First-principles data

Within transition-state theory with Eckart tunneling on PBE0-D3(BJ)//ωB97X-D3(BJ), the gas-phase reaction Hf(CH3O)3Cp + B(OH)(OSiH3)2 → Hf(OB(OSiH3)2)(CH3O)2Cp + CH3OH (second reactant: a molecular model of boron's hydroxyl; surface modeled: silica) (remark: not checked against measurements; overstated, as the saddle lies below the reactants) is found to have a log10 of the high-pressure-limit rate constant (cm³ molecule⁻¹ s⁻¹) at 100 °C of -15.5, a log10 of the high-pressure-limit rate constant (cm³ molecule⁻¹ s⁻¹) at 200 °C of -16.0, a log10 of the high-pressure-limit rate constant (cm³ molecule⁻¹ s⁻¹) at 300 °C of -16.2 and a log10 of the high-pressure-limit rate constant (cm³ molecule⁻¹ s⁻¹) at 400 °C of -16.3.

the gas-phase ligand substitution of HfCl₄ with SiH₃N(CH₃)₂, giving Hf(N(CH₃)₂)Cl₃ and releasing SiH₃Cl was studied in transition-state theory with Eckart tunneling on CCSD(T)//ωB97X-D3(BJ) (remark: not checked against measurements; its basis overbinds saddles with such heavy atoms, so the barrier is probably too low), where its log10 of the high-pressure-limit rate constant (cm³ molecule⁻¹ s⁻¹) at 100 °C equals -18.9, its log10 of the high-pressure-limit rate constant (cm³ molecule⁻¹ s⁻¹) at 200 °C equals -18.1, its log10 of the high-pressure-limit rate constant (cm³ molecule⁻¹ s⁻¹) at 300 °C equals -17.6 and its log10 of the high-pressure-limit rate constant (cm³ molecule⁻¹ s⁻¹) at 400 °C equals -17.2.

the gas-phase reaction MoCl5 + cyclo[NHSiH2NHSiH2] → Mo(NHSiH2NHSiH2Cl)Cl4 (second reactant: a molecular model of a silazane ring of two Si; surface modeled: silicon nitride) was studied in transition-state theory with Eckart tunneling on PW6B95-D3(BJ)//ωB97X-D3(BJ) (remark: not checked against measurements; a structure keeps a stray imaginary mode; overstated, as the saddle lies below the reactants), where its log10 of the high-pressure-limit rate constant (cm³ molecule⁻¹ s⁻¹) at 100 °C equals -9.6, its log10 of the high-pressure-limit rate constant (cm³ molecule⁻¹ s⁻¹) at 200 °C equals -10.3, its log10 of the high-pressure-limit rate constant (cm³ molecule⁻¹ s⁻¹) at 300 °C equals -11.2 and its log10 of the high-pressure-limit rate constant (cm³ molecule⁻¹ s⁻¹) at 400 °C equals -11.9.

Within transition-state theory with Eckart tunneling on PW6B95-D3(BJ)//ωB97X-D3(BJ), the homogeneous gas reaction in which SiHCl₃ and SiH₂I₂ swap ligands to yield SiCl₃I and SiH₃I (remark: not checked against measurements) is found to have a log10 of the high-pressure-limit rate constant (cm³ molecule⁻¹ s⁻¹) at 100 °C of -40.4, a log10 of the high-pressure-limit rate constant (cm³ molecule⁻¹ s⁻¹) at 200 °C of -35.0, a log10 of the high-pressure-limit rate constant (cm³ molecule⁻¹ s⁻¹) at 300 °C of -31.5 and a log10 of the high-pressure-limit rate constant (cm³ molecule⁻¹ s⁻¹) at 400 °C of -28.9.

Within transition-state theory with Eckart tunneling on r2SCAN-D4//ωB97X-D3(BJ), the gas-phase reaction Al(CH3CH(CH3)O)(CH3)2 + cyclo[OSiH2OSiH2OSiH2OSiH2] → Al(OSiH2OSiH2OSiH2OSiH2CH3)(CH3CH(CH3)O)(CH3) (second reactant: a molecular model of a siloxane ring of four Si; surface modeled: silica) (remark: not checked against measurements) is found to have a log10 of the high-pressure-limit rate constant (cm³ molecule⁻¹ s⁻¹) at 100 °C of -21.4, a log10 of the high-pressure-limit rate constant (cm³ molecule⁻¹ s⁻¹) at 200 °C of -20.6, a log10 of the high-pressure-limit rate constant (cm³ molecule⁻¹ s⁻¹) at 300 °C of -20.1 and a log10 of the high-pressure-limit rate constant (cm³ molecule⁻¹ s⁻¹) at 400 °C of -19.6.

the gas-phase reaction Hf(CH3)2Cp2 + Si(O)(OSiH3)2 → Hf(OSi(OSiH3)2(cyclo[CHCHCHCHCH]))(CH3)2Cp (second reactant: a molecular model of a silanone, which is an Si=O; surface modeled: silica) was studied in transition-state theory with Eckart tunneling on PW6B95-D3(BJ)//ωB97X-D3(BJ) (remark: not checked against measurements; overstated, as the saddle lies below the reactants), where its log10 of the high-pressure-limit rate constant (cm³ molecule⁻¹ s⁻¹) at 100 °C equals -13.9, its log10 of the high-pressure-limit rate constant (cm³ molecule⁻¹ s⁻¹) at 200 °C equals -14.5, its log10 of the high-pressure-limit rate constant (cm³ molecule⁻¹ s⁻¹) at 300 °C equals -14.8 and its log10 of the high-pressure-limit rate constant (cm³ molecule⁻¹ s⁻¹) at 400 °C equals -15.0.

the bimolecular gas-phase O-transfer step from WO₂Cl₂ + CO to WOCl₂ + CO₂ was studied in transition-state theory with Eckart tunneling on PBE0-D3(BJ)//ωB97X-D3(BJ) (remark: the same calculation in ωB97M-V missed its lab check on rates; needs a change of spin, so may be far slower; strong spin-orbit coupling is left out), where its common logarithm of the limiting high-pressure second-order rate constant in cm³/(molecule·s) at 100 °C via the singlet pathway equals -25.5, its common logarithm of the limiting high-pressure second-order rate constant in cm³/(molecule·s) at 200 °C via the singlet pathway equals -23.0, its common logarithm of the limiting high-pressure second-order rate constant in cm³/(molecule·s) at 300 °C via the singlet pathway equals -21.3 and its common logarithm of the limiting high-pressure second-order rate constant in cm³/(molecule·s) at 400 °C via the singlet pathway equals -20.1.

the gas-phase proton-transfer reaction InCl₃ + HCOOH → In(HCOO)Cl₂ + HCl was studied in transition-state theory with Eckart tunneling on ωB97M-V//ωB97X-D3(BJ) (remark: this method missed its lab check on rates; overstated, as the saddle lies below the reactants), where its log10 of the high-pressure-limit rate constant (cm³ molecule⁻¹ s⁻¹) at 100 °C equals -13.4, its log10 of the high-pressure-limit rate constant (cm³ molecule⁻¹ s⁻¹) at 200 °C equals -13.5, its log10 of the high-pressure-limit rate constant (cm³ molecule⁻¹ s⁻¹) at 300 °C equals -13.5 and its log10 of the high-pressure-limit rate constant (cm³ molecule⁻¹ s⁻¹) at 400 °C equals -13.5.

the gas-phase reaction HfCp2Cl2 + C6H5OH → Hf(OC6H5)CpCl2 + CpH (second reactant: a molecular model of a phenolic hydroxyl; surface modeled: an oxidised carbon mask, or a resist) was studied in transition-state theory with Eckart tunneling on ωB97M-V//ωB97X-D3(BJ) (remark: not checked against measurements; part of the path wasn't followed, so the barrier may be higher), where its log10 of the high-pressure-limit rate constant (cm³ molecule⁻¹ s⁻¹) at 100 °C equals -25.1, its log10 of the high-pressure-limit rate constant (cm³ molecule⁻¹ s⁻¹) at 200 °C equals -23.3, its log10 of the high-pressure-limit rate constant (cm³ molecule⁻¹ s⁻¹) at 300 °C equals -22.1 and its log10 of the high-pressure-limit rate constant (cm³ molecule⁻¹ s⁻¹) at 400 °C equals -21.2.

the gas-phase reaction HF + cyclo[OSiH2OSiH2OSiH2] → HOSiH2OSiH2OSiH2F (second reactant: a molecular model of a siloxane ring of three Si; surface modeled: silica) was studied in transition-state theory with Eckart tunneling on PW6B95-D3(BJ)//ωB97X-D3(BJ) (remark: not checked against measurements), where its log10 of the high-pressure-limit rate constant (cm³ molecule⁻¹ s⁻¹) at 100 °C equals -21.8, its log10 of the high-pressure-limit rate constant (cm³ molecule⁻¹ s⁻¹) at 200 °C equals -19.8, its log10 of the high-pressure-limit rate constant (cm³ molecule⁻¹ s⁻¹) at 300 °C equals -18.4 and its log10 of the high-pressure-limit rate constant (cm³ molecule⁻¹ s⁻¹) at 400 °C equals -17.5.

the gas-phase conversion of MoO₂F₂ to MoO₂(SiCl₃)F via silylation by SiHCl₃ with release of HF was studied in transition-state theory with Eckart tunneling on PW6B95-D3(BJ)//ωB97X-D3(BJ) (remark: not checked against measurements), where its log10 of the high-pressure-limit rate constant (cm³ molecule⁻¹ s⁻¹) at 100 °C equals -39.4, its log10 of the high-pressure-limit rate constant (cm³ molecule⁻¹ s⁻¹) at 200 °C equals -34.2, its log10 of the high-pressure-limit rate constant (cm³ molecule⁻¹ s⁻¹) at 300 °C equals -30.8 and its log10 of the high-pressure-limit rate constant (cm³ molecule⁻¹ s⁻¹) at 400 °C equals -28.3.

the gas-phase ligand exchange WCl5 + SiH(CH3)3 → WHCl4 + SiCl(CH3)3 was studied in transition-state theory with Eckart tunneling on ωB97M-V//ωB97X-D3(BJ) (remark: not checked against measurements; strong spin-orbit coupling is left out), where its log10 of the high-pressure-limit rate constant (cm³ molecule⁻¹ s⁻¹) at 100 °C equals -18.1, its log10 of the high-pressure-limit rate constant (cm³ molecule⁻¹ s⁻¹) at 200 °C equals -17.4, its log10 of the high-pressure-limit rate constant (cm³ molecule⁻¹ s⁻¹) at 300 °C equals -16.9 and its log10 of the high-pressure-limit rate constant (cm³ molecule⁻¹ s⁻¹) at 400 °C equals -16.6.

Within transition-state theory with Eckart tunneling on r2SCAN-D4//ωB97X-D3(BJ), the gas-phase ligand exchange Rh(CH2CHCHCH2)Cp + Al(CH3)3 → Rh(CH2CHCHCH2)(CH3) + Al(CH3)2Cp (remark: not checked against measurements; in ωB97M-V at 300 °C it's limited by the products' separation, so only an upper bound) is found to have a log10 of the high-pressure-limit rate constant (cm³ molecule⁻¹ s⁻¹) at 100 °C of -33.6, a log10 of the high-pressure-limit rate constant (cm³ molecule⁻¹ s⁻¹) at 200 °C of -28.1, a log10 of the high-pressure-limit rate constant (cm³ molecule⁻¹ s⁻¹) at 300 °C of -24.5 and a log10 of the high-pressure-limit rate constant (cm³ molecule⁻¹ s⁻¹) at 400 °C of -22.0.

Within transition-state theory with Eckart tunneling on CCSD(T)//ωB97X-D3(BJ), the gas-phase abstraction Al(CH3)2Cl + H → Al(CH2)(CH3)Cl + H2 (remark: this method's rates of abstraction were about tenfold off measurements) is found to have a log10 of the high-pressure-limit rate constant (cm³ molecule⁻¹ s⁻¹) at 100 °C of -14.9, a log10 of the high-pressure-limit rate constant (cm³ molecule⁻¹ s⁻¹) at 200 °C of -14.0, a log10 of the high-pressure-limit rate constant (cm³ molecule⁻¹ s⁻¹) at 300 °C of -13.4 and a log10 of the high-pressure-limit rate constant (cm³ molecule⁻¹ s⁻¹) at 400 °C of -12.9.

the gas-phase addition Nb((CH3)3CN)(N(CH3)2)3 + H2 → NbH((CH3)3CNH)(N(CH3)2)3 was studied in transition-state theory with Eckart tunneling on r2SCAN-D4//ωB97X-D3(BJ) (remark: not checked against measurements; may be far slower at low pressure), where its log10 of the high-pressure-limit rate constant (cm³ molecule⁻¹ s⁻¹) at 100 °C equals -27.2, its log10 of the high-pressure-limit rate constant (cm³ molecule⁻¹ s⁻¹) at 200 °C equals -24.1, its log10 of the high-pressure-limit rate constant (cm³ molecule⁻¹ s⁻¹) at 300 °C equals -22.0 and its log10 of the high-pressure-limit rate constant (cm³ molecule⁻¹ s⁻¹) at 400 °C equals -20.5.

the gas-phase reaction Si(CH3)3(OCH3) + Si(OH)(OSiH3)3 → Si(OH)(CH3)3 + Si(OCH3)(OSiH3)3 (second reactant: a molecular model of a lone silanol; surface modeled: silica) was studied in transition-state theory with Eckart tunneling on r2SCAN-D4//ωB97X-D3(BJ) (remark: not checked against measurements; part of the path wasn't followed, so the barrier may be higher), where its log10 of the high-pressure-limit rate constant (cm³ molecule⁻¹ s⁻¹) at 100 °C equals -29.3, its log10 of the high-pressure-limit rate constant (cm³ molecule⁻¹ s⁻¹) at 200 °C equals -27.0, its log10 of the high-pressure-limit rate constant (cm³ molecule⁻¹ s⁻¹) at 300 °C equals -25.4 and its log10 of the high-pressure-limit rate constant (cm³ molecule⁻¹ s⁻¹) at 400 °C equals -24.3.